Q: What does MS-PBEl give for VSn2S6 (#12)?
A: The net magnetization is 0.11 μB/atom.

Q: What does DFT (r2SCAN) give for VSn2 (P6222)?
A: The net magnetization is 0.33 μB/atom.

Q: What does DFT (r2SCAN) give for VMnAl2 (#123) (under biaxial strain of +3% in the (001) plane)?
A: The net magnetization is 0.83 μB/atom.

Task: estimate the rev-vdW-DF2 result for V2SSe3 (Pmn21) (+3% biaxial strain in the (001) plane).
Answer: net magnetization 0.24 μB/atom

Q: What does DFT (r2SCAN) give for TiV3O8 (#6) (+2.4% shear, axes [100] and [010])?
A: The net magnetization is 0.25 μB/atom.

Q: What does SCAN give for Sr2FeZnO6 (#225)?
A: The net magnetization is 0.40 μB/atom.

Task: estimate the DFT (r2SCAN) result for Fe3Pd8 (C2/m).
Answer: net magnetization 1.12 μB/atom

Q: What does DFT-PBEsol give for CeYLi4In2 (#123) (remark: doubtful)?
A: The net magnetization is 0.11 μB/atom.

Task: estimate the hybrid DFT (HSE06) result for LaFeSnN (#129) (opposite spins on successive (100) layers).
Answer: net magnetization 0.00 μB/atom

Task: estimate the DFT-PBEsol result for Mn2Ag5Ga (#10).
Answer: net magnetization 0.00 μB/atom

Task: estimate the r2SCAN+rVV10 result for C12H14MnN4O14 (#2) (at 1.5 GPa).
Answer: net magnetization 0.11 μB/atom

Q: What does rev-vdW-DF2 give for Zn2CrS4 (#42)?
A: The net magnetization is 0.29 μB/atom.

Q: What does DFT-PBEsol give for Co3N (P6322) (+1.6% biaxial strain in the (10-10) plane, other dimensions held)?
A: The net magnetization is 0.67 μB/atom.

Task: estimate the DFT (LDA) result for Mn3Si (#223) (at 2 GPa).
Answer: net magnetization 0.31 μB/atom

Q: What does BEEF-vdW give for FeCo2Zn3 (#65)?
A: The net magnetization is 0.79 μB/atom.

Q: What does BLYP give for CrAg2 (#139)?
A: The net magnetization is 0.00 μB/atom.